compound; symmetry; case; method; formation energy with Fermi level in mid gap [eV]
ordered Mg0.25Cd0.75O; Pmmm; Li_Cd, site 2t at 0.5 0.5 0.24, in the growth that favours it most; r2SCAN with HSE06 band edges; 0.82
GeAt4O12; P-1; Al_Ge, in equilibrium with the phases into which the crystal would decompose; r2SCAN with HSE06 band edges; 0.04